NbCoC$_{2}$ in No. 123 was studied in MS-B86bl, where its mean density of states in a window of roughly ±0.4 eV centred on E$_{F}$ equals 0.403 states/eV per atom and its ΔH$_{mix}$ relative to NbC (Fm$\bar{3}$m) and CoC (Fm$\bar{3}$m) equals 146.2 meV atom⁻¹.
Fe$_{2}$Pd$_{3}$Au in No. 123 was studied in DFT-r2SCAN, where its a-axis length equals 2.757 Å, its c-axis lattice parameter equals 11.49 Å, its mass density equals 11.94 g/cm³, its mean distance to the closest neighbouring atom equals 2.661 Å and its minimum distance between any two atoms equals 2.633 Å.